Computed values

a shorted capacitor of polar (Pca21) Hf0.5Zr0.5O2 (111) between Ir(111) electrodes (6 cation planes thick, ordered alloy, fcc Ir strained to fit the film, abrupt single-domain model, polarization counted from cubic fluorite, with 1/2 N added for each outermost cation at its top interface, polarized away from the top interface, at the interface that the polarization points away from) was studied in r2SCAN+rVV10 (remark: not checked against measurements), where its area-normalised count of contacts from film nitrogen to electrode iridium equals 13.3 per nm², its shortest contact distance between film N and electrode Ir atoms equals 1.92 Å, its mean contact distance d(N_film–Ir_electrode) equals 1.98 Å, its area-normalised count of contacts from film oxygen to electrode iridium equals 4.4 per nm², its shortest contact distance between film O and electrode Ir atoms equals 2.05 Å and its mean contact distance d(O_film–Ir_electrode) equals 2.08 Å.